PET-MAD-S 1.6 (machine-learned potential) predicts that RbCuF3 (I4/mcm) has a formation energy of -2.3 eV per atom.
DFT-r2SCAN gives C_i^0 in Ta7Mo (P-1) (32-atom cell) a largest host-atom relaxation distance of 0.373 angstrom.
rVV10 predicts that a sheet of Sb4STe5 (C2/m) (2 layers) has an ionization potential (IP) of 5.0 eV.
DFT (LDA) gives the (010) facet of Tl2Cu2ZrS4 (C2/m) (3.7 Å film) (remark: doubtful: it includes the strain energy of another functional's geometry) a surface energy of 0.5 J/m^2.
DFT-PBEsol gives Rb2InBiBr4Cl2 (P1) a formation energy of -1.3 eV per atom.
PBEsol+DMFT predicts that rutile ruthenium(IV) oxide has a largest screened d-shell local moment in the paramagnetic phase of 0.661 μ_B and a largest instantaneous d-shell moment m_inst of 1.665 μ_B.
DFT-r2SCAN predicts that the (11-20) facet of IrRhZn4Si2 (P-6m2) (8.1 Å film) (remark: doubtful: the cells may differ in a second way, such as a distortion that only some of them made, so their differences needn't come from the stated change) has an E_vac − EF of 4.9 eV.
r2SCAN+D3(BJ)-ATM+SOC predicts that Zn_Cu in ZrRhCuSi2 (I-4m2) (1 in 5) has a density of states N(E) averaged over approximately EF ± 0.4 eV of 0.388 states/eV per atom.
BEEF-vdW predicts that the (110) surface of PdIrTe3 (Cmc21) (8.0 Å film) has an E_vac − EF of 5.1 eV.
DFT-HSE06 gives a (001)-oriented film of La3Pt3P2 (about 8 Å thick (on the ordered crystal's own axes), with Ag for the outermost Pt) a computed band gap of 0.0 eV.
DFT-HSE06 predicts that Hg substituting for Al (next to 10 Al) in LaMnAl11 (P-1) (1 in 22) has a substitution energy of 0.5 eV.
DFT-HSE06 predicts that V_Sn^0 (site 1 of 2) in Sn4BiTe5 (R-3m) (30-atom cell, from the pure elements) (remark: doubtful: it includes the strain energy of another functional's geometry) has a formation energy of -1.0 eV.
HSE12s predicts that Fe_Ti (site 1 of 2) in ordered Hf0.5Ti2.5NbN4 (I4/mmm) (20% Fe) (remark: doubtful: this method may have relaxed the cell to another structure than the given one) has a density of states N(E) averaged over approximately EF ± 0.4 eV of 0.203 states/eV per atom, a spin polarisation of the electronic states near the Fermi level of -20.05 %, a total magnetic moment per cell of 3.859 μ_B and a maximum spin magnetic moment on a single atom of 3.550 μ_B.
DFT-HSE06 predicts that the (101) facet of Ti4Rh5Al (P4/mmm) (8.6 Å film) has an E_vac − EF of 3.6 eV.
DFT-PBEsol gives V_H^0 in CsRbHOCl (Cm) (30-atom cell, from the pure elements) a formation energy of 3.1 eV.
HISS+SOC gives the (11-20) facet of LiLuSTe (P3m1) (10.2 Å film) an ionization potential (IP) of 5.6 eV.